Calculated properties

crystal & symmetry & case & functional & remark & result \\
\hline
Ba$_2$FeCu$_3$Ga$_{10}$ & Cm & pressurized to 7.5 GPa & GAM & - & density of states within about 0.4 eV of the Fermi level 0.385 states/eV per atom \\
HgGeO3 & R-3c & - & MN12-SX & doubtful: the k-mesh, or the interpolation on it, may be too coarse & electron effective mass 0.14 electron masses \\